Calculations on P bound to the Ti vacancy in tetragonal Al3Ti [I4/mmm, No. 139] (3 Ti and 9 Al around P, with one Al hop giving V_Al + Al_Ti) with PBEsol on rescaled r2SCAN geometries (remark: not checked against measurements) yield a binding energy of interstitial P to the vacancy (positive if they attract, without zero-point energy) of 2.43 eV and a binding energy of interstitial P to the vacancy (positive if they attract, with zero-point energy from r2SCAN) of 2.44 eV.

Calculations on P bound to the Ti vacancy in tetragonal AlTiN2 [I41/amd, No. 141] (P with 3 NN N, one host atom moved: Al_Al → Al_Ti) with PBEsol on rescaled r2SCAN geometries (remark: not checked against measurements; the small cell strains the interstitial, raising its energy; the lone vacancy reconstructs, with one Al atom moved from its own site to a site of Ti) yield a binding energy of interstitial P to the vacancy (positive if they attract, without zero-point energy) of 4.57 eV and a binding energy of interstitial P to the vacancy (positive if they attract, with zero-point energy from r2SCAN) of 4.59 eV.

With r2SCAN+rVV10 on rescaled r2SCAN geometries, we obtain for P bound to the Si vacancy in cubic CoSi [P213, No. 198] (7 Co and 6 Si around the phosphorus atom) (remark: not checked against measurements) a binding energy of interstitial P to the vacancy (positive if they attract, without zero-point energy) of 8.34 eV and a binding energy of interstitial P to the vacancy (positive if they attract, with zero-point energy from r2SCAN) of 8.36 eV.

With RPBE on rescaled r2SCAN geometries, we obtain for vacancy-trapped phosphorus in cubic Ta [Im-3m, No. 229] (nearest neighbors of P: 14 Ta) (remark: not checked against measurements) a binding energy of interstitial P to the vacancy (positive if they attract, without zero-point energy) of 3.53 eV and a binding energy of interstitial P to the vacancy (positive if they attract, with zero-point energy from r2SCAN) of 3.59 eV.

With PBEsol on rescaled r2SCAN geometries, we obtain for P bound to the Si vacancy in orthorhombic TiSi2 [Cmcm, No. 63] (energetically most favorable Si site, P adjacent to 2 Si and 6 Ti) (remark: not checked against measurements; the lowest interstitial has a host atom off its site, which may take a high barrier to reach; in the undisturbed crystal it would dissolve less, bind to vacancies more strongly and perhaps move faster) a binding energy of interstitial P to the vacancy (positive if they attract, without zero-point energy) of 5.54 eV and a binding energy of interstitial P to the vacancy (positive if they attract, with zero-point energy from r2SCAN) of 5.54 eV.

Calculations on P bound to the Al vacancy in tetragonal Al3Nb [I4/mmm, No. 139] (energetically most favorable Al site, P adjacent to 8 Al and 4 Nb) with PBEsol on rescaled r2SCAN geometries (remark: not checked against measurements; includes the vacancy's move to another kind of site) yield a binding energy of interstitial P to the vacancy (positive if they attract, without zero-point energy) of 5.68 eV and a binding energy of interstitial P to the vacancy (positive if they attract, with zero-point energy from r2SCAN) of 5.71 eV.